First-principles data

the gas-phase reaction HfCp(NMe2)3 + NH3 → Hf(NH2)(NMe2)3 + CpH was studied in transition-state theory on ωB97M(2)//PBE0-D3(BJ) (remark: not checked against measurements; the barrier from the reactants' complex may be much higher), where its log10(k<sub>obs</sub>/s⁻¹) under pseudo-first-order conditions, 100 Pa co-reactant, 200 °C equals -12.9, its log10(k<sub>obs</sub>/s⁻¹) under pseudo-first-order conditions, 100 Pa co-reactant, 300 °C equals -10.2 and its log10(k<sub>obs</sub>/s⁻¹) under pseudo-first-order conditions, 100 Pa co-reactant, 400 °C equals -8.4.

the neutral complex [SbCl<sub>5</sub>(H<sub>2</sub>O)] in water (singlet with an octahedral ligand arrangement) was studied in ωB97M-V/SMD//B3LYP-D4 with no outer waters, where its Sb–Cl Wiberg bond index (min) equals 0.67, its maximum Sb–Cl bond order (Wiberg) equals 0.69 and its Sb–OH2 Wiberg bond index equals 0.29.

Sn on B's site beside a vacancy of N in free-standing monolayer h-BN was studied in HSE06 (remark: such sites, shapes and spins missed their lab check), where its total spin magnetisation (q = -1) equals 1 μB, its nearest-neighbour Sn–N distance in charge state -1 equals 2.11 Å and its Bader charge of the Sn atom in charge state -1 equals 0.91 e.

The reaction Si-H* + Mo(NMe2)4 → Si-Mo(NMe2)3* + HNMe2 (Mo(NMe2)4 = tetrakis(dimethylamido)molybdenum) on Si(100)-(2×1) with H-Si-Si-H surface dimers (one H per dimer atom) (1.18 nm² periodic slab, gas held at 10 Pa) was studied in transition-state theory on optB88-vdW//r²SCAN+rVV10 (remark: r2SCAN+rVV10 missed its lab check on sticking probabilities; a higher saddle may lie on the way; an electron probably moves on adsorption), where its activation energy for reaction out of the adsorbed state from the Arrhenius equation at 250 °C equals 0.75 eV and its log k (base 10, k in s⁻¹) for the surface reaction from the adsorbed state at 250 °C equals 6.1.

TaH3Cp2 adsorbed on Si-terminated TaSi2(10-12) was studied in optB88-vdW//rev-vdW-DF2 (remark: the same calculation in rev-vdW-DF2 missed its lab check on binding energies), where its Gibbs free energy change on adsorption (harmonic) at 200 °C and 10 Pa equals -0.05 eV, its Gibbs free energy change on adsorption (harmonic) at 300 °C and 10 Pa equals 0.23 eV and its Gibbs free energy change on adsorption (harmonic) at 400 °C and 10 Pa equals 0.51 eV.

An H atom (of a hydroxyl; nearest O at 0.996 and 1.74 Å; its O has Zn at 2.12 Å (which has 4 O), Zn at 2.13 Å (4 O), In at 2.21 Å (6 O)) at interstitial H (charge +1; as a hydroxyl; nearest metals Zn at 2.5 Å, In at 2.6 Å, Zn at 2.6 Å, In at 2.8 Å and In at 3.0 Å) in reduced-density amorphous InGaZnO<sub>4</sub> (ρ = 4.75 g cm⁻³) was studied in LAK on r²SCAN geometries (remark: such values missed their lab check, which had only other elements; a learned potential made the glass), where its quadrupolar coupling C_Q(²H) equals 0.202 MHz and its quadrupole asymmetry parameter η equals 0.06.

An interstitial Mg atom (Mg<sub>i</sub>) in beta-Si<sub>3</sub>N<sub>4</sub> (P6<sub>3</sub>/m) (defect charge +2, conc. 1E20 cm-3, w/o free-carrier scattering, directional avg.) was studied in PBEsol (partly with r²SCAN force constants) + T-matrix and Boltzmann transport (remark: the same calculation in r2SCAN missed its lab check on dopants that give free carriers; the defect's scattering is probably a little low; this method makes the pure crystal's conductivity far too high; rough, as an atom is too loosely held to be harmonic), where its added lattice thermal resistivity Δ(1/κ<sub>L</sub>) at 300 K equals 2.4 m K/kW.

an O vacancy in amorphous Ga-Zn oxide (Ga:Zn = 1:1) (162-atom sample no. 1) was studied in HSE06 (relaxed in HSE06) + transition-state theory with r²SCAN prefactors (remark: a learned potential made the glass; not checked against measurements), where its log D (base 10, D in cm²/s) at 100 °C with E<sub>F</sub> pinned at the CBM and trapping in the 0 charge state equals -28.2, its log D (base 10, D in cm²/s) at 200 °C with E<sub>F</sub> pinned at the CBM and trapping in the 0 charge state equals -22.2, its log D (base 10, D in cm²/s) at 300 °C with E<sub>F</sub> pinned at the CBM and trapping in the 0 charge state equals -18.2 and its log D (base 10, D in cm²/s) at 400 °C with E<sub>F</sub> pinned at the CBM and trapping in the 0 charge state equals -15.5.